{"formula": "zinc-blende BeS", "sg": "#216", "xc": "r2SCAN+rVV10", "volume [Å³/atom]": 14.4}
{"formula": "AuAg3", "sg": "#194", "xc": "PBE+D3(BJ)", "remark": "doubtful", "density of states within about 0.2 eV of the Fermi level [states/eV per atom]": 0.305}
{"formula": "Ca2In", "sg": "#62", "case": "+2% biaxial strain in the (001) plane", "xc": "GGA-PBEsol", "theoretical band gap [eV]": 0.00}
{"formula": "AlN", "sg": "#186", "case": "on the lattice of NbN", "xc": "PET-OMAD-S (machine-learned potential)", "lowest optical phonon at the zone centre (negative if imaginary) [cm⁻¹]": 172.4}
{"formula": "Pb2Zr2N3F3", "sg": "#47", "case": "at 15 GPa", "xc": "GGA-PBE", "volume [Å³/atom]": 13.9}
{"formula": "Sr4RuIrO8", "sg": "C2/m", "case": "-1% biaxial strain in the (010) plane", "xc": "GGA-PBEsol", "remark": "doubtful", "net moment [μB/atom]": 0.07}
{"formula": "InGaAl4N6", "sg": "Cm", "xc": "GGA-PBE", "mean electron mass [m_e]": 0.24}
{"formula": "Y3Sc2InN6", "sg": "#156", "xc": "GGA-PBE", "hole mass (harmonic mean over directions) [m_e]": 0.429}
{"formula": "Ga5P3As2", "sg": "#160", "case": "-1.5% biaxial strain in the (0001) plane", "xc": "PET-MAD-S 1.6 (machine-learned potential)", "energy relative to the unstrained cell [meV/atom]": 5.245, "mean in-plane stress, positive in tension [GPa]": -2.687}
{"formula": "TiReS3Se", "sg": "#156", "case": "-3% biaxial strain in the (0001) plane, other dimensions held", "xc": "PBE+D3(BJ)", "largest spin moment on one atom [μB]": 0.206, "energy relative to the unstrained cell [meV/atom]": 19.05, "mean in-plane stress, positive in tension [GPa]": -5.162}
{"formula": "Ta6GaPb", "sg": "Pm-3", "xc": "GGA-PBE", "density of states within about 0.2 eV of the Fermi level [states/eV per atom]": 1.398}
{"formula": "NiAs-type TiTe", "xc": "GGA-PBE", "density of states within about 0.2 eV of the Fermi level [states/eV per atom]": 0.717}
{"formula": "NaLi2NiF6", "sg": "P21/c", "xc": "PBE+U", "lattice constant a [Å]": 5.370, "lattice constant b [Å]": 5.307, "lattice constant c [Å]": 9.409, "β of the conventional cell [°]": 123.5}
{"formula": "AlGaAs2", "sg": "#46", "xc": "GFN1-xTB (tight binding)", "volume [Å³/atom]": 22.8}
{"formula": "LaFe3Si2", "sg": "#191", "case": "spins alternating (0001) planes", "xc": "PW91", "remark": "doubtful: it includes the strain energy of another functional's geometry", "energy relative to the ferromagnetic start [meV per Fe atom]": -17.29}
{"formula": "Ga4TeSe2S", "sg": "#156", "xc": "PBEsol+D3(BJ)", "energy of formation [eV/atom]": -0.48}